Relaxed structures from a DFT study of these cases:
- H2O adsorbed on a full inhibitor layer of aniline (bound by aniline + OH* → C6H6N* + H2O; 3.8 per nm²) on a disordered RuO2 layer on Ru(0001), with 3.8 OH per nm² (a model of ruthenium's native oxide)
- the reaction C6H6N* + H2O → aniline + OH* at a full inhibitor layer of aniline (bound by aniline + OH* → C6H6N* + H2O; 3.8 per nm²) on a disordered RuO2 layer on Ru(0001), with 3.8 OH per nm² (a model of ruthenium's native oxide)

They can include metastable forms and reference structures, such as a clean host or a free molecule. Learned potentials proposed many of the starting structures, and made any amorphous part.

A slab (C36H38N6O30Ru91, net moment 2.6 μB), relaxed in r2SCAN+rVV10 with the first 25 atoms held:
201
Lattice="13.485 0 0 -6.7425 11.6784 0 0 0 30" pbc="T T F"
Ru 1.348 0.779 6
Ru 4.045 0.779 6
Ru 6.742 0.779 6
Ru 9.439 0.779 6
Ru 12.136 0.779 6
Ru 0 3.114 6
Ru 2.697 3.114 6
Ru 5.394 3.114 6
Ru 8.091 3.114 6
Ru 10.788 3.114 6
Ru -1.349 5.45 6
Ru 1.348 5.45 6
Ru 4.045 5.45 6
Ru 6.742 5.45 6
Ru 9.439 5.45 6
Ru -2.697 7.786 6
Ru 0 7.786 6
Ru 2.697 7.786 6
Ru 5.394 7.786 6
Ru 8.091 7.786 6
Ru -4.046 10.121 6
Ru -1.349 10.121 6
Ru 1.348 10.121 6
Ru 4.045 10.121 6
Ru 6.742 10.121 6
Ru 5.377 1.557 8.045
Ru -1.353 3.903 8.041
Ru 1.339 3.897 8.022
Ru 4.031 3.9 8.044
Ru 6.741 3.873 8.036
Ru 9.426 3.878 8.014
Ru -2.677 6.229 8.026
Ru -0.024 6.244 8.033
Ru 2.724 6.242 8.045
Ru 8.085 6.249 8.044
Ru -1.358 8.563 8.041
Ru 1.356 8.571 8.037
Ru 6.744 8.556 8.029
Ru -5.379 10.918 8.041
Ru -2.708 10.91 8.036
Ru 0.007 1.543 8.077
Ru 8.099 1.547 8.072
Ru 10.798 1.537 8.061
Ru 2.681 1.562 8.081
Ru 5.403 6.227 8.06
Ru -4.044 8.552 8.058
Ru 4.08 8.587 8.083
Ru 0 10.893 8.054
Ru 2.711 10.873 8.082
Ru 5.396 10.918 8.065
Ru 9.447 5.44 10.029
Ru 1.335 5.522 10.022
Ru 6.68 0.755 10.113
Ru 5.447 3.072 10.103
Ru 10.706 3.06 10.06
Ru -0.048 3.189 10.071
Ru 2.573 3.166 10.146
Ru 6.782 5.37 10.081
Ru 4.091 5.471 10.133
Ru -2.702 7.728 10.11
Ru -0.017 7.807 10.097
Ru 2.772 7.795 10.111
Ru -3.966 10.074 10.116
Ru -1.314 10.149 10.112
Ru 6.818 10.214 10.054
Ru 1.334 0.82 10.197
Ru 9.456 0.838 10.167
Ru 12.185 0.85 10.215
Ru 4.031 0.874 10.17
Ru 8.087 3.019 10.182
Ru -1.311 5.46 10.2
Ru 5.424 7.71 10.181
Ru 8.156 7.781 10.156
Ru 1.236 10.029 10.15
Ru 4.226 10.081 10.258
O 2.577 10.792 11.364
O 9.455 2.378 11.616
O -0.716 4.248 11.762
O 9.532 5.1 11.926
O -2.925 9.82 11.892
O 6.505 0.748 12.03
O 1.147 6.061 11.98
O 4.021 1.401 12.091
O 2.212 3.427 12.11
O 6.918 4.849 12.08
O 2.94 7.99 12.085
O 12.036 1.241 12.174
O 4.038 5.373 12.244
O 5.617 7.481 12.16
O 8.386 7.609 12.201
O 5.078 10.033 12.221
O 1.351 1.008 12.251
Ru 4.142 3.361 12.297
Ru 6.834 8.962 12.253
Ru 6.526 11.458 12.389
Ru 6.645 2.74 12.456
Ru -3.859 11.553 12.457
Ru -0.315 7.461 12.604
Ru -3.058 7.973 12.691
Ru 1.615 9.404 12.702
Ru -0.962 10.46 12.7
Ru -2.169 5.432 12.758
O -5.424 10.322 12.925
Ru 0.853 4.504 13.121
Ru 8.224 5.768 13.245
Ru 5.709 5.906 13.328
Ru 2.595 6.434 13.268
H 4.022 10.094 13.25
O -1.432 8.678 13.523
Ru 9.079 2.904 13.586
O 10.906 3.746 13.655
O 5.394 3.838 13.697
O 0.58 10.617 13.731
H 7.601 0.825 13.826
O -0.549 5.814 13.773
O 1.195 7.857 13.817
O 0.112 3.009 13.924
O -3.445 6.447 13.871
O 3.264 10.191 13.942
H 3.087 11.158 13.975
N -2.5 11.259 14.02
O 10.133 1.428 14.123
N 7.412 1.795 14.117
Ru 11.986 2.105 14.138
H 4.408 7.939 14.112
H 4.631 0.476 14.32
N 12.685 0.138 14.436
N 4.294 6.969 14.41
H -4.451 9.423 14.401
O 8.313 4.27 14.53
O 7.026 6.673 14.471
H 5.094 11.258 14.526
H 2.993 4.164 14.557
N 2.236 4.85 14.604
H 1.45 1.361 15.119
C -3.653 9.394 15.134
C -2.669 10.388 15.128
H 5.307 2.919 15.435
C 7.094 1.749 15.511
C 6.775 11.484 15.521
H 10.523 4.586 15.637
H 0.617 6.697 15.72
C 1.186 0.548 15.788
C 4.229 6.943 15.832
H 8.832 0.548 15.907
C 1.716 4.858 15.92
H 3.017 8.712 15.923
N 11.928 2.325 16.046
H 5.431 5.173 16.049
C 5.97 2.353 16.071
H 9.015 7.697 16.134
C -3.695 8.455 16.159
H 5.516 9.857 16.171
C -1.754 10.448 16.182
H -0.973 11.199 16.174
C 7.954 1.011 16.338
H 2.715 3.025 16.412
C 0.848 5.858 16.363
C 6.407 10.442 16.383
H 12.502 1.622 16.509
C 3.518 7.942 16.5
C 10.439 4.165 16.628
C 4.852 5.933 16.562
C 2.028 3.79 16.764
C 1.935 0.267 16.922
C 11.159 3.001 16.951
H 2.834 0.838 17.129
C -2.764 8.494 17.185
C -1.803 9.505 17.197
H 9.055 5.638 17.298
C 5.714 2.226 17.433
C 7.163 10.173 17.513
C 9.635 4.766 17.579
C 0.28 5.756 17.624
C 7.697 0.905 17.696
H 4.831 2.702 17.848
C -5.189 10.93 17.793
C 4.763 5.926 17.947
C 3.438 7.928 17.885
C 1.455 3.696 18.022
H -0.406 6.528 17.953
H -2.79 7.751 17.974
H -1.069 9.553 17.994
H 6.864 9.364 18.17
H 8.385 0.349 18.321
C 6.574 1.51 18.253
C 11.095 2.509 18.276
H 2.876 8.703 18.394
H 11.668 1.623 18.532
C 0.571 4.679 18.455
H 5.259 5.139 18.505
C 4.057 6.919 18.616
H 1.69 2.85 18.657
H -4.59 10.715 18.669
C 9.555 4.259 18.873
C 10.306 3.134 19.219
H 6.375 1.421 19.314
H 0.106 4.602 19.43
H 8.916 4.734 19.608
H 3.985 6.905 19.697
H 10.26 2.739 20.227

A slab (C36H38N6O30Ru91, net moment 2.2 μB), relaxed in r2SCAN+rVV10 with the first 25 atoms held:
201
Lattice="13.485 0 0 -6.7425 11.6784 0 0 0 30" pbc="T T F"
Ru 1.348 0.779 6
Ru 4.045 0.779 6
Ru 6.742 0.779 6
Ru 9.439 0.779 6
Ru 12.136 0.779 6
Ru 0 3.114 6
Ru 2.697 3.114 6
Ru 5.394 3.114 6
Ru 8.091 3.114 6
Ru 10.788 3.114 6
Ru -1.349 5.45 6
Ru 1.348 5.45 6
Ru 4.045 5.45 6
Ru 6.742 5.45 6
Ru 9.439 5.45 6
Ru -2.697 7.786 6
Ru 0 7.786 6
Ru 2.697 7.786 6
Ru 5.394 7.786 6
Ru 8.091 7.786 6
Ru -4.046 10.121 6
Ru -1.349 10.121 6
Ru 1.348 10.121 6
Ru 4.045 10.121 6
Ru 6.742 10.121 6
Ru 5.381 1.556 8.039
Ru -1.351 3.901 8.036
Ru 1.34 3.898 8.018
Ru 4.032 3.9 8.042
Ru 6.744 3.874 8.036
Ru 9.425 3.88 8.011
Ru -2.68 6.23 8.024
Ru -0.024 6.248 8.033
Ru 2.724 6.241 8.043
Ru 8.083 6.252 8.048
Ru -1.355 8.567 8.044
Ru 1.356 8.57 8.033
Ru 6.745 8.56 8.042
Ru -5.378 10.915 8.041
Ru -2.708 10.904 8.038
Ru 0.004 1.539 8.077
Ru 8.1 1.544 8.076
Ru 10.797 1.535 8.056
Ru 2.68 1.562 8.081
Ru 5.405 6.225 8.062
Ru -4.046 8.551 8.059
Ru 4.081 8.59 8.081
Ru -0.004 10.895 8.053
Ru 2.714 10.872 8.077
Ru 5.396 10.915 8.069
Ru 10.709 3.058 10.049
Ru 9.444 5.444 10.028
Ru 1.334 5.524 10.015
Ru 6.68 0.753 10.117
Ru 5.455 3.068 10.099
Ru -0.05 3.191 10.067
Ru 2.578 3.17 10.139
Ru 6.782 5.371 10.088
Ru 4.091 5.468 10.131
Ru -2.699 7.725 10.102
Ru -0.021 7.806 10.1
Ru 2.776 7.798 10.105
Ru 1.252 10.043 10.129
Ru -3.979 10.07 10.118
Ru -1.304 10.144 10.132
Ru 6.824 10.258 10.071
Ru 1.329 0.826 10.204
Ru 9.462 0.827 10.173
Ru 12.185 0.847 10.229
Ru 4.034 0.875 10.166
Ru 8.094 3.013 10.189
Ru -1.313 5.456 10.182
Ru 5.429 7.702 10.175
Ru 8.161 7.788 10.177
Ru 4.244 10.071 10.292
O 2.582 10.759 11.397
O 9.483 2.382 11.602
O -0.718 4.254 11.756
O 9.528 5.108 11.926
O -2.877 9.825 11.862
O 6.503 0.742 12.039
O 1.139 6.054 11.971
O 4.031 1.398 12.083
O 2.219 3.427 12.098
O 6.912 4.839 12.102
O 5.638 7.435 12.149
O 2.953 7.98 12.087
O 1.339 1.042 12.243
O 12.024 1.25 12.185
O 4.049 5.352 12.238
O 8.371 7.599 12.237
O 5.07 10.038 12.226
Ru 4.149 3.339 12.288
Ru 6.81 8.951 12.285
Ru 6.663 2.738 12.448
Ru 6.506 11.459 12.382
Ru -3.872 11.559 12.395
Ru -0.324 7.44 12.62
Ru 1.602 9.352 12.624
Ru -2.164 5.458 12.74
Ru -3.051 7.98 12.678
Ru -0.923 10.476 12.721
O -5.405 10.381 12.898
Ru 0.858 4.499 13.112
Ru 8.229 5.749 13.274
Ru 5.684 5.867 13.348
Ru 2.597 6.415 13.251
O -1.428 8.686 13.525
Ru 9.119 2.964 13.559
O 5.372 3.796 13.71
O 10.937 3.789 13.655
O 0.668 10.58 13.701
H 7.72 0.846 13.784
O -0.543 5.808 13.777
O 1.208 7.829 13.802
O 0.128 3.001 13.912
O -3.444 6.46 13.866
H 4.407 7.944 13.96
N -2.505 11.29 13.987
N 7.493 1.801 14.089
O 10.14 1.534 14.177
Ru 11.989 2.134 14.152
H 4.61 0.523 14.258
H -4.333 9.358 14.286
N 4.269 7.013 14.363
O 6.506 8.883 14.427
N 12.637 0.162 14.459
H 3.012 4.143 14.521
H 5.038 11.286 14.504
O 8.354 4.267 14.572
N 2.257 4.831 14.584
O 7.004 6.501 14.618
H 6.775 7.902 14.659
H 7.122 9.479 14.878
H 1.524 1.207 14.977
C -3.64 9.434 15.119
C -2.71 10.478 15.127
C 7.247 1.747 15.483
H 5.967 3.453 15.6
H 10.563 4.682 15.617
H 3.017 8.995 15.551
C 6.67 11.6 15.606
H 8.522 0.029 15.678
H 0.638 6.665 15.714
C 1.165 0.555 15.767
C 4.121 7.163 15.764
C 1.777 4.851 15.913
N 11.957 2.413 16.058
C 7.899 0.737 16.209
C 6.448 2.669 16.162
H -4.462 7.758 16.157
C -3.742 8.568 16.2
H 5.178 5.372 16.278
C 3.432 8.277 16.253
C -1.907 10.657 16.255
H -1.177 11.458 16.27
H 2.837 3.053 16.408
C 0.912 5.848 16.368
H -0.961 1.716 16.536
H 5.221 10.295 16.52
C 10.506 4.293 16.622
C 6.178 10.79 16.641
C 4.622 6.221 16.658
C 2.146 3.81 16.768
C 1.886 0.373 16.938
C 11.219 3.127 16.957
H 2.846 0.86 17.056
H 9.167 5.805 17.29
C -2.923 8.733 17.307
C -2.012 9.788 17.33
C 6.282 2.564 17.536
C 7.754 0.667 17.585
C 9.743 4.934 17.579
C 3.244 8.438 17.617
C 0.404 5.771 17.656
C 6.915 10.608 17.802
H 5.646 3.278 18.046
C 4.428 6.389 18.023
H -0.28 6.539 17.997
H 2.695 9.299 17.982
C -5.341 11.24 17.957
C 1.631 3.741 18.052
H -2.992 8.049 18.144
H 1.538 11.575 18.137
H -1.366 9.934 18.188
C 6.937 1.572 18.256
C 11.185 2.675 18.298
C 0.751 4.72 18.5
C 3.74 7.494 18.51
H 11.75 1.786 18.563
H 6.521 9.967 18.583
H 1.91 2.917 18.699
H 4.819 5.649 18.712
C 9.695 4.468 18.891
H -4.759 11.094 18.858
C 10.435 3.34 19.246
H 6.819 1.508 19.331
H 0.333 4.663 19.498
H 9.087 4.976 19.63
H 3.584 7.614 19.575
H 10.413 2.973 20.266

A slab (C36H36N6O29Ru91, net moment 2.3 μB), relaxed in r2SCAN+rVV10 with the first 25 atoms held:
198
Lattice="13.485 0 0 -6.7425 11.6784 0 0 0 30" pbc="T T F"
Ru 1.348 0.779 6
Ru 4.045 0.779 6
Ru 6.742 0.779 6
Ru 9.439 0.779 6
Ru 12.136 0.779 6
Ru 0 3.114 6
Ru 2.697 3.114 6
Ru 5.394 3.114 6
Ru 8.091 3.114 6
Ru 10.788 3.114 6
Ru -1.349 5.45 6
Ru 1.348 5.45 6
Ru 4.045 5.45 6
Ru 6.742 5.45 6
Ru 9.439 5.45 6
Ru -2.697 7.786 6
Ru 0 7.786 6
Ru 2.697 7.786 6
Ru 5.394 7.786 6
Ru 8.091 7.786 6
Ru -4.046 10.121 6
Ru -1.349 10.121 6
Ru 1.348 10.121 6
Ru 4.045 10.121 6
Ru 6.742 10.121 6
Ru 5.378 1.557 8.044
Ru -1.351 3.901 8.037
Ru 1.34 3.898 8.02
Ru 4.032 3.9 8.044
Ru 6.743 3.873 8.037
Ru 9.425 3.879 8.012
Ru -2.678 6.229 8.026
Ru -0.023 6.248 8.034
Ru 2.724 6.241 8.044
Ru 8.085 6.249 8.047
Ru -1.356 8.567 8.045
Ru 1.355 8.57 8.033
Ru 6.744 8.556 8.029
Ru -5.377 10.917 8.041
Ru -2.706 10.906 8.038
Ru 0.005 1.541 8.075
Ru 8.1 1.545 8.077
Ru 10.797 1.535 8.058
Ru 2.679 1.562 8.078
Ru 5.404 6.226 8.061
Ru -4.044 8.552 8.059
Ru 4.081 8.589 8.087
Ru -0.003 10.895 8.052
Ru 2.712 10.873 8.076
Ru 5.392 10.916 8.069
Ru 9.448 5.438 10.031
Ru 1.335 5.522 10.019
Ru 6.68 0.756 10.118
Ru 5.448 3.071 10.104
Ru 10.706 3.057 10.052
Ru -0.048 3.187 10.069
Ru 2.574 3.165 10.142
Ru 6.781 5.369 10.087
Ru 4.09 5.469 10.133
Ru -2.7 7.727 10.108
Ru -0.021 7.807 10.101
Ru 2.772 7.795 10.109
Ru 1.252 10.043 10.128
Ru -3.965 10.074 10.118
Ru -1.303 10.15 10.126
Ru 6.818 10.212 10.054
Ru 1.328 0.819 10.19
Ru 9.462 0.828 10.175
Ru 4.029 0.872 10.162
Ru 12.181 0.85 10.214
Ru 8.092 3.019 10.187
Ru -1.31 5.456 10.189
Ru 5.425 7.705 10.187
Ru 8.156 7.784 10.161
Ru 4.232 10.075 10.287
O 2.576 10.759 11.401
O 9.474 2.384 11.606
O -0.722 4.246 11.759
O 9.53 5.097 11.933
O -2.919 9.838 11.892
O 6.497 0.753 12.039
O 1.14 6.041 11.978
O 4.015 1.387 12.081
O 2.218 3.412 12.104
O 6.909 4.854 12.097
O 2.94 7.974 12.093
O 1.322 1.005 12.241
O 12.01 1.244 12.167
O 4.045 5.354 12.247
O 5.616 7.465 12.158
O 8.387 7.615 12.207
Ru 6.815 8.968 12.247
O 5.064 10.014 12.232
Ru 4.149 3.339 12.302
Ru 6.482 11.448 12.387
Ru -3.888 11.558 12.45
Ru 6.654 2.744 12.451
Ru -0.328 7.429 12.617
Ru 1.588 9.348 12.625
Ru -2.167 5.454 12.746
Ru -3.052 7.987 12.684
Ru -0.942 10.483 12.721
O -5.456 10.329 12.929
Ru 0.855 4.484 13.117
Ru 8.219 5.783 13.255
Ru 5.702 5.903 13.343
Ru 2.593 6.411 13.259
O -1.423 8.688 13.52
Ru 9.11 2.977 13.565
O 5.385 3.801 13.715
O 10.938 3.785 13.671
O 0.654 10.586 13.69
H 7.721 0.855 13.773
O -0.544 5.799 13.779
O 1.196 7.825 13.806
O 0.123 2.979 13.91
O -3.443 6.465 13.864
H 4.39 7.955 13.986
N -2.529 11.284 14.015
N 7.488 1.806 14.086
Ru 11.98 2.11 14.148
O 10.126 1.534 14.166
H 4.592 0.509 14.303
N 12.575 0.113 14.406
N 4.273 7.014 14.373
H -4.422 9.376 14.362
H 4.958 11.263 14.404
H 3.025 4.13 14.505
O 7.014 6.677 14.487
O 8.328 4.3 14.556
N 2.263 4.809 14.584
C -3.648 9.397 15.123
C -2.712 10.437 15.134
H 1.302 1.299 15.235
C 7.241 1.736 15.481
C 6.618 11.396 15.502
H 5.891 3.387 15.605
H 10.56 4.605 15.642
H 2.818 8.807 15.647
H 8.575 0.061 15.665
H 0.592 6.571 15.736
C 1.016 0.452 15.85
C 4.136 7.112 15.783
C 1.792 4.795 15.916
H 5.354 9.73 16.018
N 11.955 2.336 16.058
H -4.42 7.681 16.124
C 7.924 0.741 16.199
C 6.406 2.621 16.163
H 5.407 5.443 16.225
C -3.684 8.476 16.164
C -1.861 10.574 16.233
H -1.134 11.377 16.25
C 3.337 8.127 16.318
C 6.231 10.308 16.291
H 2.908 3.021 16.391
C 0.893 5.757 16.383
H 12.513 1.617 16.514
C 10.515 4.213 16.647
C 4.762 6.21 16.638
C 2.194 3.754 16.758
C 1.719 0.123 17
C 11.229 3.044 16.97
C -2.8 8.583 17.227
H 2.598 0.697 17.272
H 9.193 5.731 17.339
C -1.903 9.649 17.264
C 6.946 9.985 17.435
C 6.24 2.498 17.536
C 7.78 0.654 17.574
C 9.766 4.854 17.616
C 0.384 5.647 17.667
C 3.172 8.236 17.69
C -5.429 10.739 17.801
H 5.572 3.181 18.05
C 1.681 3.657 18.042
C 4.585 6.322 18.012
H -0.326 6.388 18.016
H -2.82 7.853 18.028
H 6.627 9.14 18.035
H 2.54 9.021 18.09
H -1.215 9.757 18.096
H 1.589 11.576 18.12
C 6.929 1.524 18.25
C 11.207 2.584 18.308
C 0.768 4.601 18.5
C 3.793 7.331 18.545
H 11.771 1.691 18.562
H 1.989 2.839 18.683
H 5.079 5.617 18.671
H -4.868 10.487 18.692
C 9.735 4.383 18.927
H 6.81 1.446 19.324
C 10.472 3.249 19.268
H 0.353 4.519 19.497
H 3.656 7.41 19.616
H 9.141 4.893 19.677
H 10.461 2.878 20.286

A slab (C30H31N5O30Ru91, net moment 2.4 μB), relaxed in r2SCAN+rVV10 with the first 25 atoms held:
187
Lattice="13.485 0 0 -6.7425 11.6784 0 0 0 30" pbc="T T F"
Ru 1.348 0.779 6
Ru 4.045 0.779 6
Ru 6.742 0.779 6
Ru 9.439 0.779 6
Ru 12.136 0.779 6
Ru 0 3.114 6
Ru 2.697 3.114 6
Ru 5.394 3.114 6
Ru 8.091 3.114 6
Ru 10.788 3.114 6
Ru -1.349 5.45 6
Ru 1.348 5.45 6
Ru 4.045 5.45 6
Ru 6.742 5.45 6
Ru 9.439 5.45 6
Ru -2.697 7.786 6
Ru 0 7.786 6
Ru 2.697 7.786 6
Ru 5.394 7.786 6
Ru 8.091 7.786 6
Ru -4.046 10.121 6
Ru -1.349 10.121 6
Ru 1.348 10.121 6
Ru 4.045 10.121 6
Ru 6.742 10.121 6
Ru 5.383 1.556 8.049
Ru 1.342 3.894 8.025
Ru 6.737 3.875 8.027
Ru 9.425 3.876 8.024
Ru -2.672 6.224 8.03
Ru -0.027 6.242 8.037
Ru 2.722 6.238 8.042
Ru 8.086 6.242 8.042
Ru -4.038 8.551 8.044
Ru -1.349 8.567 8.045
Ru 1.357 8.57 8.032
Ru 6.744 8.555 8.016
Ru -5.376 10.918 8.037
Ru -2.706 10.903 8.04
Ru 0.012 1.546 8.061
Ru 8.099 1.545 8.082
Ru 10.786 1.543 8.069
Ru 2.684 1.565 8.077
Ru -1.357 3.899 8.055
Ru 4.033 3.896 8.052
Ru 5.403 6.226 8.055
Ru 4.077 8.59 8.079
Ru -0.004 10.894 8.057
Ru 2.707 10.877 8.085
Ru 5.384 10.911 8.065
Ru 9.447 5.432 10.036
Ru 1.337 5.516 10.017
Ru 6.817 10.216 10.035
Ru 6.681 0.752 10.131
Ru 12.186 0.823 10.142
Ru 5.456 3.069 10.116
Ru 10.691 3.062 10.085
Ru -0.038 3.179 10.073
Ru 6.779 5.368 10.078
Ru 4.09 5.464 10.128
Ru -2.691 7.727 10.093
Ru -0.01 7.801 10.104
Ru 2.774 7.788 10.105
Ru 8.169 7.784 10.127
Ru 1.245 10.035 10.138
Ru -3.986 10.073 10.103
Ru -1.31 10.139 10.149
Ru 1.331 0.815 10.193
Ru 9.455 0.847 10.206
Ru 4.038 0.87 10.164
Ru 8.095 3.029 10.185
Ru 2.583 3.164 10.153
Ru -1.314 5.449 10.233
Ru 5.426 7.704 10.168
Ru 4.234 10.072 10.279
O 2.581 10.75 11.395
O 9.348 2.41 11.66
O -0.693 4.191 11.782
O -2.806 9.829 11.833
O 9.506 5.104 11.947
O 1.159 5.994 11.981
O 6.517 0.742 12.069
O 12.082 1.215 12.107
O 4.044 1.356 12.093
O 2.237 3.396 12.124
O 6.913 4.866 12.07
O 5.615 7.477 12.125
O 8.443 7.684 12.139
O 2.948 7.936 12.087
O 4.056 5.309 12.248
Ru 6.834 8.963 12.22
O 5.092 10.021 12.21
O 1.371 0.989 12.252
Ru 4.162 3.286 12.337
Ru 6.563 11.421 12.359
Ru -3.844 11.516 12.426
Ru 6.699 2.685 12.513
Ru -0.296 7.39 12.597
Ru 1.612 9.322 12.626
Ru -2.997 7.985 12.663
Ru -0.888 10.484 12.743
Ru -2.189 5.395 12.769
O -5.394 10.285 12.892
Ru 0.858 4.466 13.153
Ru 8.195 5.882 13.184
Ru 5.7 5.932 13.286
Ru 2.606 6.378 13.261
O -1.371 8.671 13.496
O 5.432 3.741 13.686
O 10.959 3.673 13.652
O 0.701 10.554 13.717
O -0.553 5.774 13.776
O -3.435 6.476 13.841
O 1.213 7.796 13.803
H 7.709 0.754 13.892
Ru 12.016 2.006 13.892
Ru 9.185 2.789 13.923
O 10.294 1.247 13.991
O 0.11 2.975 14.026
H 4.375 7.973 13.985
N -2.526 11.209 14.02
N 7.481 1.702 14.222
O 8.223 4.373 14.286
N 4.291 7.02 14.35
H -4.455 9.3 14.306
N 12.648 0.057 14.357
H 4.57 0.429 14.355
O 7.06 6.831 14.366
H 5.031 11.211 14.385
H 3.027 4.11 14.536
N 2.278 4.805 14.611
C -3.688 9.301 15.072
C -2.741 10.33 15.113
H 1.354 1.334 15.154
C 6.69 11.422 15.475
C 7.049 1.569 15.57
H 5.535 3.078 15.559
H 0.676 6.639 15.747
C 1.079 0.502 15.794
O 9.508 2.83 15.832
C 4.221 7.073 15.766
H 2.965 8.818 15.759
H 8.535 0.055 15.897
C 1.83 4.835 15.949
H 5.453 9.751 16.04
H 9.208 3.707 16.112
H 5.451 5.341 16.077
H 8.972 7.597 16.058
C -3.764 8.377 16.111
C 6.053 2.345 16.159
C -1.904 10.436 16.224
C 6.32 10.35 16.297
H -1.165 11.224 16.257
C 7.741 0.633 16.355
H 2.889 3.031 16.434
C 0.974 5.836 16.41
C 3.49 8.094 16.377
C 4.86 6.117 16.551
C 2.219 3.802 16.806
C 1.798 0.206 16.942
H 2.676 0.791 17.191
C -2.9 8.462 17.191
C -1.978 9.506 17.246
C 7.046 10.066 17.441
C 5.742 2.173 17.505
C 7.44 0.488 17.697
C 0.509 5.784 17.714
C 3.409 8.16 17.76
C -5.33 10.838 17.774
H 4.957 2.78 17.946
C 4.765 6.184 17.935
H -2.955 7.735 17.992
C 1.745 3.757 18.106
H -0.158 6.562 18.066
H 6.742 9.234 18.067
H -1.301 9.598 18.089
H 2.838 8.955 18.224
C 6.432 1.251 18.281
H 1.257 11.454 18.293
H 5.268 5.437 18.538
C 4.042 7.202 18.545
C 0.886 4.749 18.566
H -4.756 10.613 18.663
H 2.038 2.942 18.758
H 6.192 1.13 19.33
H 0.51 4.715 19.581
H 3.971 7.249 19.625
